{"formula": "a-SiO2 surface at a coverage of 4.1 OH/nm²", "case": "band of the Si-O stretch of OH bonded to Si (mixed with the motion of the slab's own bonds; bend of OH bonded to Si; the lower in wavenumber of 2 such; 3 modes per cell) at the reacting site after the step O-H* + HfCl4 → O-HfCl3* + HCl, A_cell = 1.5 nm²", "xc": "rev-vdW-DF2", "remark": "not checked against measurements; one small patch, and a learned potential made the glass; the product may have lower forms", "integrated IR absorption intensity per cell, polarised along the surface normal [km/mol]": 57}
{"formula": "Si(100)-(2×1), with one H on each dimer atom", "case": "band of the wag of CH2 bonded to C and N (mixed with the umbrella of CH3 bonded to C; one mode per cell) at the reacting site after the step Si-H* + Hf(NEtMe)4 → Si-NEtMe* + HfH(NEtMe)3, 1.2 nm² cell", "xc": "DFT (PBEsol)", "remark": "not checked against measurements; the product may have lower forms", "integrated IR absorption intensity per cell, polarised along the surface normal [km/mol]": 1.5}